Within r²SCAN+rVV10//rev-vdW-DF2, Mo(N(CH3)2)(NH2) adsorbed on Mo/N-terminated β-Mo2N(001) (remark: the same calculation in rev-vdW-DF2 missed its lab check) is found to have a formation energy (against Mo(s), CH4(g), NH3(g) and H2(g)) of 0.46 eV.
adsorbed Ir(C2H4) on Ir(111) was studied in r²SCAN+rVV10//rev-vdW-DF2 (remark: the same calculation in rev-vdW-DF2 missed its lab check), where its formation energy (against Ir(s), CH4(g) and H2(g)) equals 2.20 eV.